{"compound": "HfTiNb2Ge2(100) surface", "space_group": "I4mm", "system": "7.6 Å thick film", "method": "PBEsol", "surface energy [J/m2]": 2.40}
{"compound": "Pd3Au", "space_group": "I4/mmm", "system": "neutral Pd-site vacancy (site 1 of 2), 32-atom supercell, Au-rich conditions", "method": "PBEsol", "formation energy [eV]": 1.18}
{"compound": "LaTiO3", "space_group": "R-3c", "system": "neutral O-site vacancy, supercell of 30 atoms", "method": "PBEsol+DMFT", "largest lasting moment of a d shell in the paramagnet [μB]": 0.396, "largest instantaneous moment of a d shell [μB]": 1.371}
{"compound": "Rb4Hg2O(010) surface", "space_group": "C2/m", "system": "4.2 Å thick film", "method": "LDA", "density of states within about 0.2 eV of the Fermi level [states/eV per atom]": 0.603}
{"compound": "RaHN", "space_group": "I4mm", "system": "neutral Ra vacancy, 24-atom cell, from the pure elements", "method": "r²SCAN", "formation energy [eV]": 4.02}
{"compound": "TaNbMo6", "space_group": "P4/mmm", "method": "HSEsol", "density of states within about 0.4 eV of the Fermi level [states/eV per atom]": 0.407}
{"compound": "Ti9In2Pd16", "space_group": "Cm", "system": "dopants close together", "method": "r²SCAN", "shortest distance between the two In atoms [Å]": 2.794}
{"compound": "ScMn6Ge6", "space_group": "P6/mmm", "system": "Ge-site Sb (site 3 of 3), on 1 of 18 sublattice sites", "method": "PBEsol+DMFT", "largest lasting moment of a d shell in the paramagnet [μB]": 1.894, "largest instantaneous moment of a d shell [μB]": 2.600}
{"compound": "Hf2GeSiO8", "space_group": "Cmmm", "system": "neutral interstitial H atom, 24-atom supercell, elemental reference states", "method": "PBEsol", "formation energy [eV]": 0.42}
{"compound": "Ba2HfS4", "space_group": "P21/m", "system": "P substituting for S (site 1 of 3), 1 in 16", "method": "HISS", "remark": "doubtful", "calculated widest gap near the Fermi level [eV]": 1.713}
{"compound": "NbMoB2", "space_group": "Amm2", "system": "Nb-site vanadium, on 1 of 7 sublattice sites", "method": "r²SCAN", "lattice constant a [Å]": 3.112, "lattice constant b [Å]": 3.210, "lattice constant c [Å]": 8.558, "mean distance from the doped site to its 7 nearest neighbours [Å]": 2.340, "change in volume per atom [%]": -1.420}
{"compound": "MgVO3", "space_group": "Cmcm", "method": "HSE06", "remark": "doubtful", "calculated widest gap near the Fermi level [eV]": 4.044}